Computed values

Formula	Symmetry	Case	Theory	Remark	Result
Sc4SbS3	P63/mmc	-	RPBE	−2.70 eV and −2.09 eV on other faces	E_ads(N) from RPBE -2.87 eV
Ta4C3N	Pm-3m	(100) surface	RPBE	-	E_ads(N) from RPBE -0.06 eV
Er5NiS4(0 0 1) surface	I4/m	-	RPBE	-	E_ads(N) from RPBE -1.13 eV
Fe3CuN(1 0 0) surface	Pm-3m	-	RPBE	-	E_ads(N) from RPBE -0.49 eV; ΔE_H* − ΔE_N* (RPBE) -0.166 eV
Mn6BP(0 0 1) surface	C2	-	RPBE	-	E_ads(N) from RPBE -0.88 eV
Co5B2P(0 0 1) surface	I4/mcm	-	RPBE	relaxed again to a c axis 7% longer than its try's	E_ads(N) from RPBE -0.45 eV
Sc3CO2	Immm	-	RPBE	−0.64 eV and −0.62 eV on other faces	E_ads(N) from RPBE -0.42 eV
Nd4GeSe3(1 0 0) surface	I4/mmm	-	RPBE	-	E_ads(N) from RPBE 0.17 eV